BCl (No. 137), at 2 GPa; TASK; calculated minimum direct band gap 3.880 eV
Ba3In2O6 (I4/mmm), -2% biaxial strain in the (110) plane; HSE06; calculated minimum direct band gap 2.818 eV
H$_{2}$InBr$_{5}$ (No. 1); r2SCAN+rVV10; calculated minimum direct band gap 3.226 eV
K$_{3}$AuI$_{2}$ (No. 139); WC; calculated minimum direct band gap 3.129 eV
Pt$_{2}$SeS (No. 69); LDA; calculated minimum direct band gap 0.194 eV
Ca3SiO5 (P-43m); HSE06; calculated minimum direct band gap 4.926 eV
Lu$_{3}$AlC$_{2}$F$_{4}$ (No. 8), lattice parameters set to Lu$_{3}$ScC$_{2}$F$_{4}$ values; r2SCAN; calculated minimum direct band gap 1.969 eV
Al2O3 (C2/m), on the lattice of Ga2O3; GW (G₀W₀@r2SCAN); calculated minimum direct band gap 6.688 eV [experimental value: unstrained Al2O3 (α (corundum), R-3c): band gap 9.0 eV (approximate value)]
LaAlIn2O6 (R-3); HSE06; calculated minimum direct band gap 4.270 eV
monoclinic InSe; HSE06+D3(BJ); calculated minimum direct band gap 1.928 eV [experimental value: InSe (layered): smallest direct gap 1.42 eV (optical)]
K2S (Fm-3m); r2SCAN; calculated minimum direct band gap 2.946 eV
rock-salt CaO (Fm-3m), +1.6% uniaxial strain along [110]; TPSSh; calculated minimum direct band gap 5.046 eV [experimental value: unstrained CaO (NaCl type, Fm-3m): smallest direct gap 6.88 eV (single crystal, 2 K, direct gap at X point)]
H3SBr (R3m), +3% uniaxial strain along [1-100]; DD-r2SCANH; calculated minimum direct band gap 6.844 eV
In$_{2}$Ga$_{2}$PAs$_{3}$ (No. 156); GW (G₀W₀@r2SCAN); calculated minimum direct band gap 0.541 eV
In$_{4}$AlPAs$_{4}$ (No. 44), at 1.5 GPa; HSE06; calculated minimum direct band gap 1.082 eV
InAl$_{2}$P$_{3}$ (No. 119); DD-r2SCANH; calculated minimum direct band gap 2.709 eV